First-principles data

We ran DFT-r2SCAN on Ir2Ni (Immm) and found that its ρ × λ (worst axis) is 6.75 ×10⁻¹⁶ Ω m².
When Sc4SbS2 (Cmcm) is calculated with DFT-r2SCAN, the ρ × λ (worst axis) is 53.1 ×10⁻¹⁶ Ω m².
We ran r2SCAN+rVV10 on PuTe2 (P4/nmm) and found that its ρ × λ (worst axis) is 377 ×10⁻¹⁶ Ω m² and its degree of spin polarization of the current is -53 %.
We ran DFT-r2SCAN on Co5Si (C2/m) and found that its ρ × λ (worst axis) is 13.5 ×10⁻¹⁶ Ω m² and its degree of spin polarization of the current is 63 %.
When Au2In3Sr2 (C2/m) is calculated with DFT-r2SCAN, the ρ × λ (worst axis) is 29.7 ×10⁻¹⁶ Ω m².
We ran DFT-r2SCAN on Al3CoZr2 (P63/mmc) and found that its ρ × λ (worst axis) is 26.0 ×10⁻¹⁶ Ω m² and its degree of spin polarization of the current is 17 %.
We ran DFT-r2SCAN on Nb2RhTa (P42/mmc) and found that its ρ × λ (worst axis) is 16.2 ×10⁻¹⁶ Ω m².
We ran DFT-r2SCAN on Ca2LaIr2 (Immm) and found that its ρ × λ (worst axis) is 29.6 ×10⁻¹⁶ Ω m².
We ran DFT-r2SCAN on NPdZr3 (Cmcm) and found that its ρ × λ (worst axis) is 24.1 ×10⁻¹⁶ Ω m².
When Ag3In2La4 (C2/m) is calculated with DFT-r2SCAN, the ρ × λ (worst axis) is 45.8 ×10⁻¹⁶ Ω m² and the degree of spin polarization of the current is 9 %.
When Sc2MgInN (P4/mmm) is calculated with DFT-r2SCAN, the ρ × λ (worst axis) is 138 ×10⁻¹⁶ Ω m².
We ran DFT-r2SCAN on AuIn4PtY2 (Amm2) and found that its ρ × λ (worst axis) is 35.6 ×10⁻¹⁶ Ω m².